Calculated properties

MgZr3As (Pm-3m) was studied in GGA-PBEsol, where its Poisson's ratio νH in the Hill approximation equals 0.307, its longitudinal wave speed cL in a polycrystal equals 5.429 km s⁻¹, its transverse wave speed cT in a polycrystalline solid equals 2.867 km s⁻¹ and its elastic Debye temperature θD equals 326.9 K. rock-salt InAs (Fm-3m) was studied in HSEsol, where its Poisson's ratio νH in the Hill approximation equals 0.317, its longitudinal wave speed cL in a polycrystal equals 4.173 km s⁻¹, its transverse wave speed cT in a polycrystalline solid equals 2.162 km s⁻¹ and its elastic Debye temperature θD equals 256.4 K. When InAs (F-43m) is measured, the Poisson's ratio is 0.28 (polycrystal), the longitudinal speed of sound is 4.2 km/s and the transverse speed of sound is 2.35 km/s. When InAs (cubic, F-43m) is measured, the Debye temperature is 248 K (300 K). Hf7AlN2 (Fm-3m) was studied in BEEF-vdW, where its Poisson's ratio νH in the Hill approximation equals 0.301, its longitudinal wave speed cL in a polycrystal equals 4.520 km s⁻¹, its transverse wave speed cT in a polycrystalline solid equals 2.412 km s⁻¹ and its elastic Debye temperature θD equals 307.2 K. Within GGA-PBEsol, V3NiN (Pm-3m) is found to have a Poisson's ratio νH in the Hill approximation of 0.311, a longitudinal wave speed cL in a polycrystal of 7.696 km s⁻¹, a transverse wave speed cT in a polycrystalline solid of 4.028 km s⁻¹ and an elastic Debye temperature θD of 599.0 K. PbSnS3 (Pm-3m) (at 12 GPa) was studied in r2SCAN meta-GGA, where its Poisson's ratio νH in the Hill approximation equals 0.319, its longitudinal wave speed cL in a polycrystal equals 5.335 km s⁻¹, its transverse wave speed cT in a polycrystalline solid equals 2.753 km s⁻¹ and its elastic Debye temperature θD equals 329.9 K. Within AM05, Rb2NbCl6 (Fm-3m) (in the unit cell of Rb2NbBr6) is found to have a Poisson's ratio νH in the Hill approximation of 0.212, a longitudinal wave speed cL in a polycrystal of 1.690 km s⁻¹, a transverse wave speed cT in a polycrystalline solid of 1.022 km s⁻¹ and an elastic Debye temperature θD of 104.2 K. Rh7Zn (Fm-3m) was studied in HSE12s, where its Poisson's ratio νH in the Hill approximation equals 0.277, its longitudinal wave speed cL in a polycrystal equals 6.121 km s⁻¹, its transverse wave speed cT in a polycrystalline solid equals 3.398 km s⁻¹ and its elastic Debye temperature θD equals 474.7 K. Ca6SnSiNF (F-43m) was studied in r2SCAN meta-GGA, where its Poisson's ratio νH in the Hill approximation equals 0.168, its longitudinal wave speed cL in a polycrystal equals 6.030 km s⁻¹, its transverse wave speed cT in a polycrystalline solid equals 3.810 km s⁻¹ and its elastic Debye temperature θD equals 442.1 K. TaPd12 (Im-3) was studied in r2SCAN meta-GGA, where its Poisson's ratio νH in the Hill approximation equals 0.382, its longitudinal wave speed cL in a polycrystal equals 4.388 km s⁻¹, its transverse wave speed cT in a polycrystalline solid equals 1.917 km s⁻¹ and its elastic Debye temperature θD equals 257.8 K. Within DFT-LDA, half-Heusler NbIrGe is found to have a Poisson's ratio νH in the Hill approximation of 0.331, a longitudinal wave speed cL in a polycrystal of 5.335 km s⁻¹, a transverse wave speed cT in a polycrystalline solid of 2.681 km s⁻¹ and an elastic Debye temperature θD of 346.7 K. Within GGA-PBEsol, NiCo2Pd (P3m1) is found to have a Poisson's ratio νH in the Hill approximation of 0.311, a longitudinal wave speed cL in a polycrystal of 5.891 km s⁻¹, a transverse wave speed cT in a polycrystalline solid of 3.082 km s⁻¹ and an elastic Debye temperature θD of 453.0 K. Within r2SCAN meta-GGA, A15 Ta3Au (Pm-3n) is found to have a Poisson's ratio νH in the Hill approximation of 0.337, a longitudinal wave speed cL in a polycrystal of 4.312 km s⁻¹, a transverse wave speed cT in a polycrystalline solid of 2.139 km s⁻¹ and an elastic Debye temperature θD of 274.1 K. Within r2SCAN meta-GGA, Mo3Au (Pm-3n) is found to have a Poisson's ratio νH in the Hill approximation of 0.376, a longitudinal wave speed cL in a polycrystal of 5.260 km s⁻¹, a transverse wave speed cT in a polycrystalline solid of 2.346 km s⁻¹ and an elastic Debye temperature θD of 313.6 K. Within HSE06 hybrid DFT, Sr2CdSeO6 (Fm-3m) is found to have a Poisson's ratio νH in the Hill approximation of 0.307, a longitudinal wave speed cL in a polycrystal of 6.049 km s⁻¹, a transverse wave speed cT in a polycrystalline solid of 3.192 km s⁻¹ and an elastic Debye temperature θD of 454.6 K. Within GGA-PBEsol, Cs2NaInF6 double perovskite is found to have a Poisson's ratio νH in the Hill approximation of 0.273, a longitudinal wave speed cL in a polycrystal of 3.623 km s⁻¹, a transverse wave speed cT in a polycrystalline solid of 2.026 km s⁻¹ and an elastic Debye temperature θD of 258.7 K. Rb3CoH6 (Fm-3m) was studied in r2SCAN meta-GGA, where its Poisson's ratio νH in the Hill approximation equals 0.242, its longitudinal wave speed cL in a polycrystal equals 3.716 km s⁻¹, its transverse wave speed cT in a polycrystalline solid equals 2.169 km s⁻¹ and its elastic Debye temperature θD equals 288.2 K.